MgCd2Zn3O6 (Pm) by MACE-MPA-0 (machine-learned potential) (remark: doubtful: the cell and its end members may not have kept one structure) => enthalpy of mixing ΔH_mix from the Pm end members MgZnO₂ and CdZnO₂ 42.80 meV/atom